## (101) surface of α-cristobalite SiO₂ with 4.9 Q³ silanols/nm², band of the C-C stretch of CH3 bonded to C (one mode per cell) at the reacting site after the step O-SiMe3* + AlMe2(OiPr) → O-AlMe(OiPr)* + SiMe4 (earlier: SiMe3(NMe2) binds at O-H and loses NMe2 as HNMe2), 1.6 nm² cell
GGA-PBEsol results
remark: not checked against measurements; the product may have lower forms; rough, from few k-points
sum of the two in-plane components of the infrared intensity per cell: 73 km/mol